DFT results

Q: What does r2SCAN meta-GGA give for Ti2CrOs3 (P-3m1)?
A: The formation energy is -0.46 eV per atom.

Task: estimate the r2SCAN+rVV10 result for Ti15S28 (R32).
Answer: formation energy -1.53 eV per atom

Q: What does r2SCAN meta-GGA give for ReFeIr2 (P4/mmm)?
A: The formation energy is -0.18 eV per atom.

Task: estimate the r2SCAN meta-GGA result for Ti8O2N3 (C2/m).
Answer: formation energy -1.80 eV per atom

Task: estimate the r2SCAN meta-GGA result for Cu2ZnAl3PS5 (P-4).
Answer: formation energy -0.94 eV per atom

Q: What does r2SCAN meta-GGA give for Hf3TaWSi3N (P-6c2)?
A: The formation energy is -0.99 eV per atom.

Task: estimate the r2SCAN+rVV10 result for K2Na3In4I9 (I4/mmm).
Answer: formation energy -1.05 eV per atom

Q: What does GGA-PBEsol give for La4Ni3 (I-43d)?
A: The formation energy is -0.21 eV per atom.

Task: estimate the r2SCAN meta-GGA result for SrCaInTaO6 (Pc).
Answer: formation energy -2.97 eV per atom

Task: estimate the r2SCAN meta-GGA result for KAl11O17 (P63/mmc).
Answer: formation energy -3.25 eV per atom

Q: What does HSE06 hybrid DFT give for TlGaO3 (C2/m)?
A: The formation energy is -1.24 eV per atom.

Task: estimate the r2SCAN meta-GGA result for LaPt3Ga4 (P4/mmm).
Answer: formation energy -0.89 eV per atom